First-principles data

| Crystal | Case | Functional | Remark | Ea relative to separately adsorbed reactants [eV] |
|---|---|---|---|---|
| CH(a) + O(a) → OH(a) + C(a) step at the iridium (111) surface | - | r2SCAN+rVV10//rev-vdW-DF2 | the same calculation in rev-vdW-DF2 missed its lab check | 2.02 |
| bimolecular surface reaction of Al(CH₃)₃Br and MoO₂Br adsorbates to Al(CH₃)₂Br and MoO₂(CH₃)Br adsorbates on the (111) face of molybdenum | - | rev-vdW-DF2 | this method missed its lab check; close to its periodic image, so may depend on the cell's size; only an estimate, as no saddle converged; further bonds break past the saddle | 0.10 |
| conversion of the ring substituent C(CH₃)₂ to C(CH₂)(CH₃) in adsorbed cyclo[C(C(CH₃)₂)CH(O)CHC(CH₂)CHCH] by O*, with formation of OH*, on Ru(0001) | - | optB88-vdW//rev-vdW-DF2 | the same calculation in rev-vdW-DF2 missed its lab check | 1.11 |
| the reaction Rh(acac)(cod)* + O* → Rh(acac)* + cyclo[CH(O)CH2CH2CHCHCH2CH2CH]* on Rh(111) | acac: acetylacetonate, cod: 1,5-cyclooctadiene | r2SCAN+rVV10//rev-vdW-DF2 | the same calculation in rev-vdW-DF2 missed its lab check; the path may rise further; only an estimate, as no saddle converged; the slab's lower magnetic state isn't used | 2.74 |
| step in which adsorbed C₂H₄ and adsorbed O react to give adsorbed CH₂CH and adsorbed OH on W(110) | - | optB88-vdW//rev-vdW-DF2 | the same calculation in rev-vdW-DF2 missed its lab check | 1.49 |
| H₂* + Br* → HBr* + H* on Al₃Ti (110), Al-terminated surface | - | r2SCAN+rVV10//rev-vdW-DF2 | the same calculation in rev-vdW-DF2 missed its lab check; DFT didn't follow the whole path | 1.37 |
| the reaction RhCl3* + AlI2* → AlClI2* + RhCl2* on Al/Rh-terminated RhAl(110) | - | optB88-vdW//rev-vdW-DF2 | the same calculation in rev-vdW-DF2 missed its lab check; a pose with a barely broken bond is lower; close to its periodic image, so may depend on the cell's size | 0.25 |
| RhCl(CO)₂* + SiH₃* → Rh(CO)₂* + SiH₃Cl* on Si-terminated RhSi(011) (MnP-type, b < a < c) | - | r2SCAN+rVV10//rev-vdW-DF2 | the same calculation in rev-vdW-DF2 missed its lab check; further bonds break past the saddle | 0.96 |
| the reaction Co(Cp)* + H* → Co* + CpH* on Co(0001) | - | rev-vdW-DF2 | this method missed its lab check; only an estimate, as no saddle converged | 1.23 |
| the reaction NiCl2* + H* → NiCl* + HCl* on Ni/Si-terminated NiSi(111) | - | rev-vdW-DF2 | this method missed its lab check; the saddle is only one stage's, and another may be higher; a lower minimum lies just before the saddle; DFT didn't follow the whole path | 1.18 |
| reaction Mo(NH2)(Cp)* + H* → Mo(NH2)* + CpH* on Mo/N-terminated β-Mo2N(001) | - | optB88-vdW//rev-vdW-DF2 | the same calculation in rev-vdW-DF2 missed its lab check; only an estimate, as no saddle converged | 2.14 |
| surface reaction TiCl₂* + H* ⟶ TiCl* + HCl* on the N/Ti-terminated TiN(100) slab | - | r2SCAN+rVV10//rev-vdW-DF2 | the same calculation in rev-vdW-DF2 missed its lab check; the saddle is only one stage's, and another may be higher; freeing the products takes more than this barrier; DFT didn't follow the whole path; a reactant or product has no intact minimum | 2.96 |
| Al(C₂H₅)₂* + CuCl* → Al(C₂H₅)₂Cl* + Cu* on θ-CuAl₂(001) (Al termination) | - | rev-vdW-DF2 | this method missed its lab check | 0.43 |
| reaction of adsorbed cyclo[C(CHCH₃)CHCHCHCH] with adsorbed O to adsorbed cyclo[C(CHCH₂)CHCHCHCH] and OH on Ni(111) | - | RPBE//rev-vdW-DF2 | - | 1.43 |